Computed values

[r2SCAN] intermetallic CoPdAu2Sn4 [C2/m], (010) surface plane, 6.2 Å thick film: work function = 4.42 eV
[PBEsol] intermetallic TaCoAl [P-62m]: volume = 13.9 Å³/atom
[TM] intermetallic Zr3Ti5Au2Ag2 [Imm2]: density of states within about 0.4 eV of the Fermi level = 0.771 states/eV per atom
[r²SCAN+D3(BJ)-ATM] Y4SnC2Bi [P-6m2], (11-20) surface plane, 5.4 Å thick film: density of states within about 0.2 eV of the Fermi level = 0.560 states/eV per atom
[PBEsol] Li3AgF4 (lithium silver fluoride) [Pm-3m]: volume = 11.3 Å³/atom
[HSE12s] Ca3ZnAl3Ge2 (calcium zinc aluminum germanide) [P31m]: density of states within about 0.4 eV of the Fermi level = 0.270 states/eV per atom
[mBEEF] CsRbTeF6 [P3], neutral Li interstitial, 27-atom cell: net spin moment of the cell = 1 μB, largest spin moment on one atom = 0.420 μB
[PBEsol] intermetallic TiRhCoIn [I-4m2], Mn(Co) defect, on 1 of 8 sublattice sites: lattice constant a = 4.343 Å, lattice constant c = 6.139 Å, mean distance from the doped site to its 8 nearest neighbours = 2.649 Å, change in volume per atom = -0.134 %